Calculations on a freestanding HfO₂ membrane with (101) faces and 8 cation layers, derived from the polar oIII polymorph (Pca2_1) (polar direction c, 36 Å² surface cell with 2 F⁻ attached to the positive face and 2 O exchanged for F on the negative face) with r2SCAN on r2SCAN+rVV10 geometries (remark: not checked against measurements; it may have no barrier to the lower form; only metastable) yield a vacuum level offset ΔE_vac (positive polar face minus negative polar face) of 0.46 eV.
With r2SCAN+rVV10, we obtain for a freestanding Hf₀.₅Zr₀.₅O₂ membrane with (001) faces and 6 cation layers, derived from the polar oIII polymorph (Pca2_1) (c-axis polarization, Hf and Zr occupying alternate planes, 1×2 lateral cell, adsorbed OH⁻ on the positive face and H⁺ on the negative face, each at a coverage of 3 per 53 Å²) (remark: not checked against measurements; sensitive to the arrangement of H) a vacuum level offset ΔE_vac (positive polar face minus negative polar face) of 0.65 eV.
With LDA on r2SCAN+rVV10 geometries, we obtain for a free-standing (001) film of 3 cation layers cut from polar orthorhombic (Pca21) ZrO2 (polar axis c, with 1 × (OH⁻ added on the positive face and H⁺ added on the negative face) per 27 Å² cell) (remark: not checked against measurements; sensitive to the arrangement of H) a vacuum level offset ΔE_vac (positive polar face minus negative polar face) of -0.18 eV.